First-principles data

When Pd on Si's site in beta-Si3N4 (P63/m) (net spin 2 μB at charge 0 and 3 μB at charge -1) is calculated with HSE06 + one-dimensional multiphonon theory (remark: the spin is unsure; a lower electronic state was found; other routes probably dominate; such values missed their lab check badly, and real capture can be far faster), the σ$_{p}$ (direct multiphonon, 300 K, q = -1) is 8.1e-17 cm², the σ$_{p}$ (direct multiphonon, 150 K, q = -1) is 1.1e-16 cm², the σ$_{p}$ (direct multiphonon, 450 K, q = -1) is 8.4e-17 cm², the direct multiphonon hole capture coefficient at 300 K for the defect in charge state -1 is 9.4e-10 cm³/s and the apparent activation energy E$_{σ}$ for hole capture at charge -1, from the cross-section near 300 K is 0.00 eV.
We ran rev-vdW-DF2 on a single I dopant replacing a host atom 3.9 Å under the Pd(100) surface (remark: this method missed its lab check on pure metals) and found that its formation energy of substitutional I on the Pd site relative to HI(g) − 1/2 H$_{2}$(g) and Pd(s) is 0.10 eV.
When α-cristobalite SiO$_{2}$(101) (4.9 single silanols nm⁻²) following replacement of 4.9 OH nm⁻² by F (simulation cell with a 1.63 nm² cross-section parallel to the surface) is calculated with HSE06//r²SCAN+rVV10, the VBM of the upper half of the slab vs. vacuum is -10.31 eV and the LUMO level of the upper half of the slab relative to vacuum is -2.06 eV.
When the reaction Ni* + PEt3(g) → Ni(PEt3)* at the added Ni atom (originally bonded to 4 Cl) on NiCl$_{2}$(10-14) surface with one added formula unit of NiCl$_{2}$ (simulation cell with a 1.44 nm² cross-section parallel to the surface) is calculated with rev-vdW-DF2//r²SCAN+rVV10 (remark: not checked against measurements; another spin state is close in energy), the reaction energy ΔE for taking up the ligand is -2.43 eV.
When gaseous ReBr4 (name: rhenium tetrabromide) is calculated with B2GP-PLYP-D3(BJ)//ωB97X-D3(BJ), the electronic spin-state splitting E$_{doublet}$ − E$_{quartet}$ is 0.14 eV.
When AlH2 adsorbed on Cu(111) is calculated with rev-vdW-DF2 (remark: some starts fell apart, so it may be short-lived), the adsorbate net charge from Bader charge analysis is 0.63 e, the work function change upon adsorption at one adsorbate per 0.9 nm² is -0.03 eV and the largest harmonic frequency of the adsorbed species is 1885 cm^-1.
We ran LAK on r²SCAN geometries on an O atom (bonded to 2 In and 2 Ga; 2.52 Å from the defect) at interstitial H (charge -1; as H on metal; nearest metals Ga at 1.8 Å, In at 1.9 Å, Ga at 2.8 Å, In at 3.1 Å and In at 3.3 Å) in amorphous phase of In-Ga-Zn-O with 2:2:1 cation stoichiometry (remark: such values missed their lab check; a learned potential made the glass; usually not the lowest form at this charge; the sign means little, as η is near 1) and found that its ¹⁷O quadrupole coupling constant (C_Q) is 1.35 MHz.
We ran transition-state theory on PBE0-D3(BJ) on the gas-phase reaction SiH3(tBu) → SiH4 + Me2C=CH2 (remark: not checked against measurements) and found that its common logarithm of the unimolecular rate coefficient in the high-pressure limit (s⁻¹), 200 °C is -24.9, its common logarithm of the unimolecular rate coefficient in the high-pressure limit (s⁻¹), 300 °C is -18.2 and its common logarithm of the unimolecular rate coefficient in the high-pressure limit (s⁻¹), 400 °C is -13.5.